formula & space group & theory & remark & ω$_{max}$(Γ) [cm^-1] \\
\hline
Sn2SiC & P3m1 & DFT-HSE06 & without LO-TO splitting & 558 \\